Calculated properties

We ran r2SCAN with spin–orbit coupling on p-type carriers in Ba$_{3}$GeO$_{5}$ (I4/mcm, no. 140) and found that its Seebeck coefficient at 900 K and a carrier concentration of 1e+18 cm⁻³ is 824 μV K⁻¹, its Seebeck coefficient at 900 K and a carrier concentration of 1e+19 cm⁻³ is 626 μV K⁻¹, its Seebeck coefficient at 900 K and a carrier concentration of 1e+20 cm⁻³ is 427 μV K⁻¹ and its Seebeck coefficient at 900 K and a carrier concentration of 1e+21 cm⁻³ is 226 μV K⁻¹.
When free carriers (electrons) in Zr$_{3}$GeO$_{8}$ (I-42m, no. 121) is calculated with PBEsol on HSE06 bands with spin–orbit coupling (remark: Along at least one direction, the mobility isn't converged; The power factor isn't converged with the carriers' mesh of wavevectors), the charge-carrier drift mobility μ at a temperature of 300 K is 14 cm² V⁻¹ s⁻¹, the weighted carrier mobility at 300 K is 56 cm² V⁻¹ s⁻¹, the diffusion constant at 300 K is 0.36 cm²/s, the transport lifetime τ$_{tr}$ at 300 K is 11 fs, the 300 K effective mass for conductivity calculations is 1.4 m0 and the all-valley density-of-states mass m$_{DOS}$ at 300 K is 2.6 m0.